{"compound": "RbPtF6", "space_group": "R-3m", "method": "SevenNet-l3i5 (machine-learned potential)", "bulk modulus [GPa]": 14}
{"compound": "Al5PSb4", "space_group": "I-4", "method": "DD-PBE0", "calculated smallest direct gap [eV]": 1.981}
{"compound": "MgRuO4", "space_group": "Pnc2, #30", "method": "HSE06", "remark": "doubtful: it relaxed to a cell whose proportions differ from the given one's by over 8%", "calculated band gap [eV]": 0.88}
{"compound": "YRu2AlSi", "space_group": "I4mm, #107", "method": "MACE-MPA-0 (machine-learned potential)", "remark": "without LO-TO splitting", "top optical phonon [cm-1]": 357}
{"compound": "BaSrY2Se6", "space_group": "Cm, #8", "method": "PBEsol", "elastic Debye temperature [K]": 181.3}
{"compound": "V3CuAg", "space_group": "Cmcm", "method": "HSE06", "energy of formation [eV/atom]": 0.15}
{"compound": "HgGa4P4Se", "space_group": "R3m, #160", "system": "+1.5% biaxial strain in (0001), no Poisson relaxation", "method": "r2SCAN", "energy relative to the unstrained cell [meV/atom]": 5.543, "mean in-plane stress, positive in tension [GPa]": 2.626}
{"compound": "CaGeSeO6", "space_group": "P312, #149", "method": "r2SCAN", "mean electron mass [m_e]": 0.58}
{"compound": "SnPtO4", "space_group": "P2/m", "method": "LAK", "calculated band gap [eV]": 0.53}
{"compound": "NbW3S2Se6", "space_group": "P3m1, #156", "method": "r2SCAN+D3(BJ)", "volume [Å³/atom]": 20.2}
{"compound": "HgGaBr4", "space_group": "P-1", "system": "at 6 GPa", "method": "HSE06+D3(BJ)", "calculated band gap [eV]": 3.27}
{"compound": "Ag3H2F", "space_group": "I4/mmm, #139", "method": "TPSS", "remark": "doubtful: it includes the strain energy of another functional's geometry", "energy of formation [eV/atom]": -0.04}
{"compound": "Hf2TiMnAl3", "space_group": "P6mm, #183", "system": "uniaxially strained by +2% along [11-20]", "method": "PBEsol+DMFT", "calculated band gap [eV]": 0.00}
{"compound": "ordered Si0.5Ge0.375Sn0.125", "space_group": "Pm, #6", "method": "PET-OMat-S (machine-learned potential)", "lowest optical phonon at the zone centre (negative if imaginary) [cm⁻¹]": 52.22}
{"compound": "ordered Mg0.25Zn0.75S", "space_group": "P-43m, #215", "system": "(001) biaxial strain, ε = -1.5%", "method": "LDA", "energy relative to the unstrained cell [meV/atom]": 2.454, "mean in-plane stress, positive in tension [GPa]": -1.335}
{"compound": "Li2InAlS4", "space_group": "I-4", "method": "MACE-MPA-0 (machine-learned potential)", "shear modulus (Hill average) [GPa]": 21.73, "Young's modulus (Hill average) [GPa]": 55.77, "elastic constant C11 [GPa]": 60.93, "elastic constant C12 [GPa]": 29.34, "elastic constant C13 [GPa]": 36.89, "elastic constant C33 [GPa]": 58.70}
{"compound": "wurtzite magnesium selenide", "space_group": "P6_3mc, #186", "system": "(10-10) biaxial strain, ε = +1.2%", "method": "HSE06", "calculated smallest direct gap [eV]": 3.601, "experimental value": "unstrained MgSe (zincblende, F-43m): band gap 4.0 eV"}
{"compound": "Ga6AlAsSb6", "space_group": "Imm2", "system": "-0.5% uniaxial strain along [100]", "method": "PET-OMAD-S (machine-learned potential)", "volume [Å³/atom]": 27.6}
{"compound": "GeSi3", "space_group": "P3m1", "method": "GFN1-xTB (tight binding)", "volume [Å³/atom]": 22.6}
{"compound": "SrNiRuGe2", "space_group": "I-4m2, #119", "system": "(001) biaxial strain, ε = +3%", "method": "AM05", "volume [Å³/atom]": 18.4}
{"compound": "Ba3SrGe2Te8", "space_group": "Pm, #6", "method": "r2SCAN", "mean electron mass [m_e]": 0.52}
{"compound": "Na2TeBr4I2", "space_group": "C2/m, #12", "method": "PET-OMAD-S+D3(BJ) (machine-learned potential)", "remark": "without LO-TO splitting", "top optical phonon [cm-1]": 199}
{"compound": "Nb3IrPt2", "space_group": "P4/mmm, #123", "method": "rev-vdW-DF2", "energy of formation [eV/atom]": -0.61}
{"compound": "WPtCd", "space_group": "P4/nmm, #129", "method": "MACE-MPA-0 (machine-learned potential)", "lowest optical phonon at the zone centre (negative if imaginary) [cm⁻¹]": 12.11}
{"compound": "Ta2VC2Si", "space_group": "I4mm, #107", "method": "PBEsol", "resistivity times mean free path, ρλ (in the basal plane) [10⁻¹⁶ Ω m²]": 15.81, "resistivity times mean free path, ρλ (along c) [10⁻¹⁶ Ω m²]": 118.5, "Poisson's ratio (Hill average)": 0.284, "longitudinal speed of sound in a polycrystal [km/s]": 5.925, "transverse speed of sound in a polycrystal [km/s]": 3.253, "elastic Debye temperature [K]": 461.9}
{"compound": "Y3AuAg2", "space_group": "P-3m1, #164", "method": "r2SCAN", "energy of formation [eV/atom]": -0.55}
{"compound": "Rb4PbP2", "space_group": "R-3m, #166", "method": "LDA", "remark": "without LO-TO splitting", "top optical phonon [cm-1]": 235}
{"compound": "Y2OS2", "space_group": "Ibam, #72", "method": "PBEsol", "mean electron mass [m_e]": 0.38}
{"compound": "YTiNO2", "space_group": "I2_12_12_1, #24", "method": "mBEEF", "volume [Å³/atom]": 11.5}
{"compound": "Cu2ZnCdV2O8", "space_group": "C2/m, #12", "system": "+4.5% biaxial strain in (001), no Poisson relaxation", "method": "r2SCAN", "remark": "without LO-TO splitting", "top optical phonon [cm-1]": 832}
{"compound": "WHfMo2S8", "space_group": "P-6m2, #187", "method": "rVV10", "volume [Å³/atom]": 19.5}
{"compound": "AgInSnTe4", "space_group": "I-4, #82", "method": "LDA", "elastic constant C13 [GPa]": 25.96, "elastic constant C33 [GPa]": 47.07, "elastic constant C44 [GPa]": 22.44, "Poisson's ratio (Hill average)": 0.282, "longitudinal speed of sound in a polycrystal [km/s]": 2.989, "transverse speed of sound in a polycrystal [km/s]": 1.646}